Computed values

When Ti_Zr in trigonal ZrSn2S6 [P-3m1] (1 in 4) is calculated with r2SCAN+rVV10, the calculated largest gap near EF is 0.870 eV and the calculated occupied-unoccupied gap is 0.870 eV.
When trigonal MgCdS2 (11-20) [P3m1] (4.0 Å film) is calculated with DFT-LDA, the ionisation energy is 6.62 eV.
When V_O^{0} in tetragonal thorium silicate [I4_1/amd] (36-atom cell) is calculated with HSE, the calculated largest gap near EF is 4.041 eV and the calculated occupied-unoccupied gap is 4.041 eV.
When V_Hf^{0} in cubic Hf3InN4 [Pm-3m] (64-atom cell) is calculated with r²SCAN (remark: doubtful), the electronic density of states near the Fermi level (within about 0.4 eV) is 0.263 states/eV per atom.
We ran r²SCAN on trigonal NiTeSe [P3m1] and found that its electronic density of states near the Fermi level (within about 0.2 eV) is 0.435 states/eV per atom and its mean Fermi speed is 5.394 10⁵ m/s.
When ferroelectric orthorhombic hafnium oxide (010) (5.0 Å film) is calculated with MACE-MPA-0 (machine-learned potential), the γ_surf is 1.44 J/m².
When V_Al^{0} in monoclinic Na3AlGeSe [Cc] (24-atom cell, from the pure elements) is calculated with DFT-LDA (remark: doubtful: it includes the strain energy of another functional's geometry), the E_f is 1.05 eV.
When Cu substituting for Zn in HgZnS2 [R3m] (1 in 7) is calculated with r²SCAN, the cell parameter a is 3.955 Å, the lattice constant c is 19.87 Å, the ⟨d⟩ from the doped site to its 4 NNs is 2.326 Å and the change in average atomic volume is -1.087 %.
We ran GGA-PBEsol on V_As^{0} (site 1 of 4) in trigonal Ga3AlAs4 [P3m1] (32-atom cell) (remark: doubtful: the moment doesn't fit the electron count, so bands are partly filled on this k-mesh) and found that its total magnetization of the cell is 0.667 μ_B and its highest spin magnetic moment among all atomic sites is 0.039 μ_B.
When tetragonal YNi2Si2 (100) [I4/mmm] (3.9 Å film) is calculated with GGA-PBE, the WF is 4.33 eV.
When monoclinic Li6ZnGa2 [C2/m] is calculated with AM05 (remark: doubtful: it includes the strain energy of another functional's geometry), the ΔHf is -0.12 eV atom⁻¹.
When rhombohedral MgPbSSe (11-20) [R3m] (8.1 Å film) is calculated with GGA-PBE, the ionisation energy is 5.17 eV.